DFT results

According to PBEsol, the band of the bend of OH bonded to Hf and Si (one mode per cell) at the reacting site before the step O-Hf(NEtMe)(OH)2* + H2O → O-Hf(OH)3* + HNEtMe (earlier: Hf(NEtMe)4 binds at O-H and loses NEtMe as HNEtMe, then H2O replaces the grafted group's NEtMe with OH, releasing HNEtMe (twice)) on Q³ α-cristobalite SiO<sub>2</sub>(101) surface (4.9 SiOH nm⁻²) (1.6 nm² per periodic cell) (remark: not checked against measurements; rough, from few k-points) has an IR intensity per cell summed over both in-plane directions of 300 km/mol.